## α-cristobalite SiO2(101) with 4.9 single silanols per nm², band of the antisymmetric deformation of CH3 bonded to N (2 modes per cell) at the reacting site after the step O-HfCl3* + MeNH2 → O-HfCl2(NHMe)* + HCl (earlier: HfCl4 binds at O-H and loses Cl as HCl), 1.6 nm² cell
PBEsol results
remark: such values missed their lab check in r2SCAN+rVV10; another conformer than in r2SCAN+rVV10; the product may have lower forms
harmonic freq. (intensity-weighted avg.): 1426 1/cm